DFT results

Crystal  Space group  Case  Method  Remark  Result  expt.
Ru2Ge3  P-4c2  +0.75% biaxial strain in the (001) plane  PBE  -  theoretical band gap 0.27 eV  unstrained Ru2Ge3 (high-temperature, P-4c2): band gap 0.34 eV (thermal gap)
monoclinic Ta₃NbN₄  No. 5  +3.38% [010]/[100] shear strain  PBEsol  -  hole effective mass mh* harmonically averaged over directions 0.167 m_e; strain energy 9.280 meV/atom; shearing stress (τ) 8.245 GPa  -
monoclinic W₄S₃Se₄Te  No. 8  -0.8% axial strain in the [010] direction  r2SCAN+D3(BJ)  -  theoretical minimum direct band gap 1.347 eV  -
B3 magnesium sulfide  -  +0.75% axial strain in the [111] direction  PBE+D3(BJ)  doubtful: the differences between the cells may be largely numerical noise or rounding  softest optical mode frequency at q = 0 (negative if unstable) 342.2 1/cm  -